## IrCu5 in R32
r2SCAN results
room-temperature resistivity: 9.1 uOhm cm

## PbCd4Se5 in I-4
PBEsol results
remark: without LO-TO splitting
highest Γ-point phonon frequency: 184 cm^-1

## MgZnAl in F-43m
AM05 results
remark: without LO-TO splitting
highest Γ-point phonon frequency: 248 cm^-1

## Nb2RuNi in P4/mmm
PBEsol results
cell volume per atom: 14.6 Å3/atom